Computed values

At the PBEsol level, the Mg-Nb-Au compound Mg<sub>3</sub>NbAu<sub>4</sub> [P4/mmm] (+1% isotropic strain within the (001) plane) shows a strain energy per atom of 1.112 meV per atom and an average in-plane stress (σ<sub>xx</sub> + σ<sub>yy</sub>)/2 (tensile > 0) of 0.931 GPa.

At the HSEsol level, the Mo-Cu compound MoCu<sub>2</sub> [I4/mmm] shows a Debye temperature (elastic) of 384.6 K.

According to PBEsol, BaRhO<sub>6</sub>Br [P312] (remark: doubtful: two programs disagree under PBEsol) has an electron effective mass m* of 2.69 m_e.

At the r2SCAN level, Ti<sub>5</sub>ZnGe<sub>2</sub> (titanium zinc germanide) [I4/mmm] shows a density of 5.891 g/cm³, an average nearest-neighbor distance of 2.782 Å, a cell parameter a of 3.977 Å, a unit cell dimension c of 16.04 Å and a mean bond length between the Ge site and its 12 nearest neighbours of 2.795 Å.